Calculated properties

ZrAu2Ga in Fm-3m, (110)-oriented surface, 4.6 Å film
functional: HISS
work function Φ: 4.27 eV

Ti6Bi2N in P-3m1, (0001)-oriented surface, 4.8 Å film
functional: HISS
electronic density of states near the Fermi level (within about 0.2 eV): 0.602 states/eV per atom

Hf3Ti7Ga3Sb3 in P-62m, As substituting for Sb, 1 in 6
functional: DFT-PBEsol
electronic density of states near the Fermi level (within about 0.4 eV): 0.740 states/eV per atom

HfNbN2 in P-6m2, Ta substituting for Nb (site 1 of 2), 1 in 12
functional: r²SCAN+SOC
remark: doubtful: it includes the strain energy of another functional's geometry
substitution energy E_sub: 0.12 eV